Calculated properties

We ran r²SCAN+rVV10 + harmonic transition-state theory on rescaled rev-vdW-DF2 geometries and vibrations on inward diffusive transport of fluorine at the aluminum termination of θ-CuAl2(001) (the most weakly bound atom of an adsorbed layer of 9.6 F atoms/nm² (7 per cell), with the others left on the surface, from its most stable site on the surface to that up to 2.15 Å deep) (remark: not checked against measurements; the layer reconstructs the surface, and other reconstructions may be lower; a whole plane shifted sideways, so it may depend on the slab's size; the saddle leads to a state with a displaced host atom) and found that its log10 of the rate constant in s⁻¹ (200 °C) is -3.6, its log10 of the rate constant in s⁻¹ (300 °C) is -0.7 and its log10 of the rate constant in s⁻¹ (400 °C) is 1.3.